Simulation summary

Within PET-OMAD-S (machine-learned potential), the (11-20) surface of Al2AsSb (space group R3m) (8.5 Å film) is found to have an E_surf of 0.61 J m⁻². a rocksalt CsCl(110) slab (space group Fm-3m) (14.6 Å thick) was studied in GGA-PBE (remark: doubtful: it includes the strain energy of another functional's geometry), where its E_surf equals 0.18 J m⁻². The (001) surface of heideite (Ti2FeS4) (10.5 Å thick) was studied in GGA-PBE, where its E_surf equals 0.35 J m⁻². Within GGA-PBEsol, a monoclinic HfAgRbTe3(001) slab (space group P21/m) (10.0 Å thick) is found to have an E_surf of 0.28 J m⁻². As measured, Pd (fcc, Fm-3m) has a mean surface energy of 2.1 J/m². Within GGA-PBEsol, a fcc Pd(111) slab (9.0 Å thick) is found to have an E_surf of 1.73 J m⁻². The (010) surface of SnGeO4 (space group Cmmm) (6.6 Å film) was studied in GGA-PBEsol, where its E_surf equals 0.99 J m⁻². a zeta-Fe2N-type CV2(010) slab (11.4 Å thick) was studied in GGA-PBEsol, where its E_surf equals 3.74 J m⁻². a monoclinic AlNb2N3(100) slab (space group C2/m) (4.7 Å thick) was studied in PET-OMat-S (machine-learned potential), where its E_surf equals 2.56 J m⁻². a tetragonal Ni2YGe2(100) slab (space group I4/mmm) (8.1 Å thick) was studied in LDA (remark: doubtful: it includes the strain energy of another functional's geometry), where its E_surf equals 1.92 J m⁻². Within PBEsol+D3(BJ), a trigonal GaInSb2(11-20) slab (space group P3m1) (9.1 Å thick) (remark: doubtful: it includes the strain energy of another functional's geometry) is found to have an E_surf of 0.60 J m⁻². a B2 CuPd(110) slab (18.8 Å thick) was studied in r²SCAN, where its E_surf equals 1.63 J m⁻². Within GGA-PBEsol, a hexagonal CoTe(11-20) slab (space group P63/mmc) (7.9 Å thick) (remark: doubtful: it includes the strain energy of another functional's geometry) is found to have an E_surf of 0.74 J m⁻². a hexagonal SnCu3(0001) slab (space group P63/mmc) (6.3 Å thick) was studied in LDA, where its E_surf equals 1.27 J m⁻². a trigonal AlGaNP(11-20) slab (space group P3m1) (5.3 Å thick) was studied in PBE+D4 (remark: doubtful: it includes the strain energy of another functional's geometry), where its E_surf equals 0.99 J m⁻². The (10-10) surface of Cu2InGaO4 (space group P-3m1) (8.2 Å film) was studied in MACE-MPA-0 (machine-learned potential), where its E_surf equals 0.57 J m⁻². a monoclinic ZrHfCo4Si4(010) slab (space group C2/m) (5.5 Å thick) was studied in r²SCAN+rVV10 (remark: doubtful: it includes the strain energy of another functional's geometry), where its E_surf equals 3.06 J m⁻².